Simulation summary

We ran the study of a defect (r²SCAN, against HSE06's band edges) on Mg on Sc's site in YSc3S6 (Ia-3) and found that its formation energy of the defect with the Fermi level at mid-gap, under growth conditions that favour it is 0.43 eV.
We ran the study of a defect (r²SCAN+rVV10, against HSE06's band edges) on the H interstitial (H_{i}) in HgZnSi2As4 (I-4) and found that its formation energy of the defect with the Fermi level at mid-gap, under growth conditions that favour it is 1.73 eV.
When a Ge substitutional on As (GeAs) in As2P2S7 (P21/c) is calculated with the study of a defect (r²SCAN+rVV10, against HSE06's band edges), the formation energy of the defect with the Fermi level at mid-gap, under growth conditions that favour it is 0.72 eV.
We ran the study of a defect (r²SCAN+rVV10, against HSE06's band edges, with one trapped carrier's self-interaction removed) on a Rb substitutional on Sr (RbSr) in Sr3Po2Br2 (R-3m) and found that its formation energy of the defect with the Fermi level at mid-gap, under growth conditions that favour it is 0.39 eV.
When a Si substitutional on P (SiP) in ZnGaPS (R3m) is calculated with the study of a defect (r²SCAN, against HSE06's band edges, with one trapped carrier's self-interaction removed), the formation energy of the defect with the Fermi level at mid-gap, under growth conditions that favour it is 0.65 eV.
When interstitial H in Li2Sr2Sn2Te5 (P-3m1) is calculated with the study of a defect (r²SCAN+rVV10, against HSE06's band edges), the formation energy of the defect with the Fermi level at mid-gap, under growth conditions that favour it is 1.52 eV.
We ran the study of a defect (r²SCAN+rVV10, against HSE06's band edges) on a Zn substitutional on Ga (ZnGa) in Ga2C4H12Te2IBr (P1) and found that its formation energy of the defect with the Fermi level at mid-gap, under growth conditions that favour it is 0.37 eV.
When a Si substitutional on P (SiP) in SrCaPI (R3m) is calculated with the study of a defect (r²SCAN, against HSE06's band edges), the formation energy of the defect with the Fermi level at mid-gap, under growth conditions that favour it is 1.14 eV.